{"compound": "the reaction Al(C2H5)Cl* → Al(C2H5)* + Cl* on Al-terminated NiAl(100)", "method": "rev-vdW-DF2", "length of the breaking Al-Cl bond in the transition state [angstrom]": 2.96, "magnitude of the TS imaginary frequency with the slab atoms held fixed [cm^-1]": 91, "ZPE correction to Ea,fwd [eV]": -0.01}